First-principles data

| Formula | Space group | Theory | Remark | Result |
|---|---|---|---|---|
| Ag3MnSc3S8 | R-3m, #166 | r²SCAN | has imaginary modes; may be too low, without LO-TO splitting | highest phonon frequency 356 cm-1 |
| Sr3CaCu2O6 | Cm, #8 | r²SCAN | - | highest phonon frequency 593 cm-1; highest longitudinal phonon frequency at gamma 593 cm-1; mean phonon frequency 272 cm-1; Debye temperature of the mean phonon frequency 522 K; widest phonon gap 0 cm-1; zero point energy 50.6 meV/atom |
| wurtzite-derived Mg2PN3 | - | r²SCAN | - | highest phonon frequency 1124 cm-1; highest longitudinal phonon frequency at gamma 1124 cm-1; mean phonon frequency 509 cm-1; Debye temperature of the mean phonon frequency 977 K; widest phonon gap 92 cm-1; zero point energy 94.7 meV/atom |
| trinickel boride | Cmcm, #63 | r²SCAN | - | highest phonon frequency 668 cm-1; mean phonon frequency 280 cm-1; Debye temperature of the mean phonon frequency 537 K; widest phonon gap 116 cm-1; zero point energy 52.1 meV/atom; isochoric specific heat at 298 K 0.450 J/(g K) |